Calculations on the reaction O-H* + Cu(dmap)2 → O-Cu(dmap)* + Hdmap (Cu(dmap)2 = bis(1-dimethylamino-2-propoxo)copper) at a full inhibitor layer of (dimethylamino)trimethylsilane (bound by SiMe3(NMe2) + H* → SiC3H9* + C2H7N; 0.7 per nm²) on methylated amorphous SiO2 (a model of SiOCH), with 2.8 Si-CH3 and 1.4 OH per nm² (1.45 nm² cell, gas at 10 Pa) with transition-state theory on r2SCAN+rVV10 (remark: not checked against measurements; one patch of a glass that a learned potential made; the slab may have a lower form; with estimated vibrations) yield a log10 of the first-order rate constant for desorption of the gaseous product in s⁻¹ at 250 °C of 8.4 and a log10 of the reaction probability at 250 °C of -7.0. With transition-state theory on optB88-vdW//r2SCAN+rVV10, we obtain for MoCl5 adsorbed on a full inhibitor layer of bis(dimethylamino)dimethylsilane (bound by SiMe2(NMe2)2 + H* → SiC4H12N* + C2H7N; 1.7 per nm²), less one molecule per cell, on amorphous HfO2 surface bearing 6.7 OH groups per nm² (A = 1.19 nm², P = 10 Pa) (remark: not checked against measurements; its electronic state is in doubt; one patch of a glass that a learned potential made; with estimated vibrations) a log10 of the equilibrium fractional coverage of the molecular (non-dissociated) precursor state at 400 °C, ignoring its reactions of -7.6. With r2SCAN+rVV10, we obtain for the reaction [C8H20NSi]* + Hf(NMe2)4 → NMe2* + [C8H20NSi]Hf(NMe2)3* (Hf(NMe2)4 = tetrakis(dimethylamido)hafnium) at a full inhibitor layer of butyl(dimethylamino)dimethylsilane (bound by SiMe2(nBu)(NMe2) → SiC8H20N* + ½ H2; 1.9 per nm²), less one molecule per cell, on pristine Ru(0001) (1.57 nm² surface unit cell) (remark: not checked against measurements; from a constrained structure, not a true saddle) a transition-state energy relative to the separated reactants of 0.39 eV and a transition-state energy relative to the adsorbed state of 2.77 eV. Calculations on the reaction [C6H6N]* + W(CO)6 → [C6H6N]W(CO)5* + CO at a full inhibitor layer of aniline (bound by aniline → C6H6N* + ½ H2; 4.5 per nm²) on bare TiN(100) surface (1.78 nm² surface unit cell) with optB88-vdW//r2SCAN+rVV10 (remark: not checked against measurements; from a constrained structure, not a true saddle) yield a transition-state energy relative to the separated reactants of 5.12 eV. Calculations on the reaction [C2H6N]* + HfCl4 → Cl* + [C2H6N]HfCl3 at a full inhibitor layer of bis(dimethylamino)dimethylsilane (bound by SiMe2(NMe2)2 → SiC4H12N* + C2H6N*; 1.3 per nm²) on bare W(110) (1.48 nm² cell, gas at 10 Pa) with transition-state theory on r2SCAN+rVV10 (remark: not checked against measurements; with estimated vibrations) yield a log10(ν / s⁻¹) of the reaction out of the adsorbed state at 250 °C of 11.3. With transition-state theory on r2SCAN+rVV10, we obtain for the reaction AlCl3 → AlCl2* + Cl* at a full inhibitor layer of aniline (bound by aniline → C6H6N* + ½ H2; 5.4 per nm²) on bare Cu(111) (1.48 nm² cell, gas at 10 Pa) (remark: not checked against measurements; an inhibitor lifts off the surface, over an unknown barrier; from a constrained structure, not a true saddle; includes a rearrangement of the surface; the top may be a constrained point on the way into the layer; with estimated vibrations) a kB T² d ln k/dT for the reaction from the adsorbed state at 250 °C of 0.89 eV, a log10(ν / s⁻¹) of the reaction out of the adsorbed state at 250 °C of 13.5, a log10 of the forward rate constant from the adsorbed state (s⁻¹) at 250 °C of 4.9, a log10 of the back-reaction rate constant in s⁻¹ at 250 °C of 5.5 and a log10(forward TOF / s⁻¹) at 250 °C, without the back reaction of 0.2. Calculations on the reaction N-H* + Si(NCO)4 → N-Si(NCO)3* + HNCO on a-Si3N4 with an areal density of 4.3 per nm² for NH2 and 4.3 per nm² for NH (A = 1.16 nm², P = 10 Pa) with transition-state theory on r2SCAN+rVV10 (remark: this method missed its lab check on sticking probabilities; its edge-sharing tetrahedra may be unusually reactive; one patch of a glass that a learned potential made; the slab has a lower form) yield a log10(net TOF / s⁻¹) at 150 °C, without competing reactions of 1.5, a log10(net TOF / s⁻¹) at 250 °C, without competing reactions of 0.4, a log10(net TOF / s⁻¹) at 350 °C, without competing reactions of -0.3 and a log10(net TOF / s⁻¹) at 450 °C, without competing reactions of -0.9. Calculations on the reaction [C4H9O3P]H* + HfCl4 → [C4H9O3P]HfCl3* + HCl at a full inhibitor layer of butylphosphonic acid (bound by BuPO3H2 + OH* → PC4H10O3* + H2O; 1.4 per nm²) on a-WO3 surface (4.1 OH nm⁻²) representing the native oxide of tungsten (1.46 nm² surface unit cell) with r2SCAN+rVV10 (remark: an unconfirmed saddle; one patch of a glass that a learned potential made) yield a r‡(H–Cl) for the reacting atoms of 1.48 Å, a r‡(Hf–O) for the reacting atoms of 2.29 Å, a r‡(O–H) for the reacting atoms of 1.32 Å and a r‡(Hf–Cl) for the reacting atoms of 2.58 Å.